amorphous In-Ga oxide (In:Ga = 1:5), Ga atom (bonded to 4 O at 1.83 to 1.92 Å), defect-free, quenched sample 7 | r²SCAN (remark: such values missed their lab check; a learned potential made the glass) | C_Q (e²qQ/h) of ⁷¹Ga 19.7 MHz | EFG tensor asymmetry 0.36